DFT results

Q: What does r²SCAN give for the (010) facet of orthorhombic Mo3Ag (#65) (6.5 Å film)?
A: The γ_surf is 2.27 J/m².

Task: estimate the HISS result for monoclinic HfPt3S8 (#12) (remark: doubtful: differences from other cells or methods may come from unequal k-meshes, smearings or other settings).
Answer: electron effective mass m* 0.45 m0

Q: What does TASK give for the (110) surface of AlBiS2 (P2/c) (9.6 Å film)?
A: The valence band maximum below the vacuum level is 5.39 eV.

Task: estimate the r2SCAN+SOC result for the (001) surface of Ti3Pd4 (I4/mmm) (10.2 Å film).
Answer: near-Fermi-level density of states (DOS, window half-width ≈ 0.2 eV) 1.058 states/eV per atom

Task: estimate the r²SCAN result for a neutral Sb-on-Ga antisite in Ni5Ga2Sb (I4/mmm) (32-atom cell).
Answer: near-Fermi-level density of states (DOS, window half-width ≈ 0.4 eV) 0.508 states/eV per atom

Q: What does r²SCAN give for tetragonal Ta2Pt9In (#123)?
A: The length of lattice vector a is 3.982 angstrom and the lattice parameter c is 11.99 angstrom.

Q: What does HSE give for the (100) surface of Fe3Co (P4/nmm) (5.6 Å film)?
A: The work function is 3.54 eV.

Q: What does N12 give for the (0001) surface of Co3Ni2 (R-3m) (10.0 Å film)?
A: The near-Fermi-level density of states (DOS, window half-width ≈ 0.2 eV) is 1.260 states/eV per atom, the spin polarization near EF is -77.22 % and the largest local magnetic moment (spin contribution) is 1.624 Bohr magnetons.

Task: estimate the GGA-PBEsol result for monoclinic Rh6CrReAs8 (#8).
Answer: volume 15.2 Å3/atom

Task: estimate the HSE result for tetragonal Ga6Sn (#125).
Answer: near-Fermi-level density of states (DOS, window half-width ≈ 0.4 eV) 0.326 states/eV per atom

Task: estimate the vdW-DF-cx result for tetragonal SrCaS4 (#125).
Answer: volume 22.0 Å3/atom

Task: estimate the PET-OMat-S (machine-learned potential) result for a zirconium-on-tellurium substitution in beta-TeO3 (1 in 8).
Answer: substitutional energy -4.65 eV